ScAlN2 (Cm) by PBEsol => electron band mass 1.05 m_e
trigonal CdS (P3m1), -3% (0001) biaxial strain by PBEsol => electron band mass 0.11 m_e; vs lab value: unstrained CdS (wurtzite, zincblende): electron mass 0.21 m_e (300 K)